Calculated properties

r2SCAN gives HoRu4B4 in No. 142 a mean interband ε2 from 800 to 2500 nm of 29.
r2SCAN predicts that Mn2MoGa in No. 123 has a mean interband ε2 from 800 to 2500 nm of 27.
r2SCAN predicts that Zr3N2 in No. 167 has a mean interband ε2 from 800 to 2500 nm of 31.
r2SCAN gives Zr2SnSb3 in P-4m2 a mean interband ε2 from 800 to 2500 nm of 20.
r2SCAN gives ordered Rh2As0.8P0.2 in No. 166 a mean interband ε2 from 800 to 2500 nm of 15.
r2SCAN predicts that Sc5Zn2Ga5 in No. 71 has a mean interband ε2 from 800 to 2500 nm of 31.
r2SCAN gives Zr2Se in No. 58 a mean interband ε2 from 800 to 2500 nm of 35.
r2SCAN predicts that La2YRh2 in No. 127 has a mean interband ε2 from 800 to 2500 nm of 40.
r2SCAN gives Sr2RhPdSn4 in No. 38 a mean interband ε2 from 800 to 2500 nm of 22.
r2SCAN gives HfPdAs in No. 189 a mean interband ε2 from 800 to 2500 nm of 26.
r2SCAN gives Zr2IrAl3 in No. 194 a mean interband ε2 from 800 to 2500 nm of 28.
r2SCAN gives V5GaAl2 in No. 139 a mean interband ε2 from 800 to 2500 nm of 42.